DFT results

According to r²SCAN, a freestanding 0.71 nm (001) film of Os2Al3 (space group I4/mmm, No. 139) (5 atomic layers, Al termination top and bottom, bulk-truncated d12(Al–Os) = 1.26 Å, 300 K, I ∥ [010], site-projected within atomic spheres) has a fraction of the ballistic conductance carried by layer 1 from the top (Al) of 3.4 %, a fraction of the ballistic conductance carried by layer 2 from the top (Os) of 45.9 % and a fraction of the ballistic conductance carried by layer 3 from the top (Al) of 1.4 %.
At the PBEsol level, the band of the rock of CH3 bonded to Mo and Si (the 3rd highest in wavenumber of 3 such; one mode per cell) at the reacting site before the step Cl* + SiMe3* → SiMe3Cl (earlier: SiMe3Cl dissociates at its bond to Cl) on pristine Mo(110) (simulation cell of 1.1 nm²) (remark: not checked against measurements) shows an IR intensity per cell with the field normal to the surface of 0.0 km/mol.
At the PBEsol on HSE06 geometries level, an indium-on-zirconium substitution (InZr) in monoclinic ZrO2 (charge +1, spin 1, about C1 symmetry, nucleus: Zr with 7 O at 2.08 to 2.21 Å, 3.75 Å from the atom with the most spin) (remark: a lower, rearranged state exists; the isotropic part is numerically unsure by about 3 MHz; the isotropic part lacks core polarization) shows an isotropic ⁹¹Zr HFCC of 5.31 MHz.
According to HSE06-D3(BJ)//r2SCAN+rVV10, the reaction O-Sn(NMe2)2(OH)* + H2O → O-Sn(NMe2)(OH)2* + HNMe2 (co-reactant's ligand exchange; following O-H* + Sn(NMe2)4 → O-Sn(NMe2)3* + HNMe2 and then O-Sn(NMe2)3* + H2O → O-Sn(NMe2)2(OH)* + HNMe2; the grafted Sn is bonded to one O of the surface) on (101) surface of α-cristobalite SiO2 with 4.9 Q³ silanols per nm² (simulation cell of area 1.63 nm²) has a lowest unoccupied energy level of the product slab with respect to vacuum, without any gaseous by-product of -2.09 eV.
According to r2SCAN+rVV10, a gain peak (mostly the antisymmetric C-H stretch of CH3 bonded to Si) in the infrared difference spectrum (after less before, reacting groups only, field normal to the surface, 20 cm-1 line width) of the step SiMe3(NMe2) → SiMe3* + NMe2* on bare β-Si3N4(0001) (1.5 nm² cell) (remark: not checked against measurements; the product may have lower forms) has an infrared intensity per cell of a single line as high as the gain peak of 2.2 km/mol.
According to HSE06, Ni on Ti's site in rutile TiO2 (space group P42/mnm) (charge +2, spin 1, about Cs symmetry, nucleus: O with 1 Ni at 1.85 Å and 2 Ti at 1.95 to 1.98 Å, 2.79 Å from the atom with the most spin, mean of 2 alike) (remark: a lower, rearranged state exists; the ground state is unsure) has a ¹⁷O Fermi contact term of 2.67 MHz, an anisotropic part b of the ¹⁷O hyperfine interaction (A∥ = a_iso + 2b) of 1.56 MHz, a ¹⁷O NQCC of -8.05 MHz, an EFG asymmetry parameter η of 0.46, a Voronoi spin population of the atom of -0.016 electrons and an integrated s spin density inside the atomic PAW sphere of -0.001 electrons.
At the HSE06 level, palladium at an interstitial site (Pd_i) in BN (space group F-43m, No. 216) (atoms exchanged with reservoirs of the pure elements) (remark: a lower state may be missing; not converged with the cell's size; a hybrid suits this metal reservoir poorly; not checked against measurements) shows a formation energy with the Fermi level at midgap of 18.07 eV, a thermodynamically stable charge state at EF = E_VBM + Eg/2 of 0.00 e, an E_form at the VBM (q = 0) of 18.07 eV and an E_form at the VBM (q = -2) of 27.69 eV.
At the HSE06 level, the calcium–sulfur complex (CaHf–SO) in monoclinic HfO2 (space group P2_1/c, No. 14) (charge -1, spin 1/2, on the O site with 3 Hf at a mean 2.08 Å, about C1 symmetry, nucleus: Ca with 6 O at 2.19 to 2.40 Å and 1 S at 2.90 Å, part of the defect, 2.9 Å from the atom with the most spin) (remark: this charge is never the stable one; the isotropic part lacks core polarization) shows a smallest-magnitude principal value of the ⁴³Ca hyperfine tensor of -1.22 MHz, a ⁴³Ca principal hyperfine constant A2 (middle in magnitude) of -1.25 MHz and a principal ⁴³Ca hyperfine coupling largest in magnitude of -4.07 MHz.
At the r²SCAN level, one impact of a neutral 25 eV Cl atom on pristine Ru(0001) (incidence along the surface normal, lateral distance 0.77 Å to an Ru at the top and 1.30 Å to an Ru 2.0 Å below the top, slab temperature 0 K, at peak projectile force) (remark: not checked against measurements; one trajectory, not a mean) shows an E_pot relative to the resting slab plus the isolated projectile of 12.87 eV.
According to HSE06-D3(BJ)//r2SCAN+rVV10, the etch step (*Si)2(*SiH)Si(NH2) + H2O(g) → (*Si)2Si(NH2)(OH) + *SiH2 (H2O breaking the Si-Si dimer bond) on silicon (100)-(2×1) surface whose dimers each carry one NH2 and one H, with NH2 always on the same side of the row (in-plane cell area of 1.18 nm²) (remark: not checked against measurements) has an energy of adsorption before reaction (negative = favourable) of -0.52 eV and a product energy relative to the separated reactants of -0.90 eV.
At the r²SCAN level, an O atom (bonded to 3 In and 1 Ga at 1.86 to 2.29 Å) in amorphous In-Ga-O with In:Ga = 1:1 (sample 8, generated by quenching, no defect introduced) (remark: such values missed their lab check; a learned potential made the glass) shows an oxygen-17 quadrupolar coupling C_Q of -1.99 MHz and an EFG asymmetry parameter η of 0.75.
According to r²SCAN, Mo_Al at the CSL interface between NiAl(110) and bcc Ta(110) (solute on the most open Al site, 0.70 nm² per solute atom, 2:3 surface-cell match, 0° rotation, Ta strain 0.1% and 0.1%) (remark: not checked against measurements; an idealized interface, with no sites tried inside the Ta) has a bulk-to-segregation-site energy difference for the solute, substitutional in bulk NiAl as reference (negative = exothermic segregation) of -0.65 eV.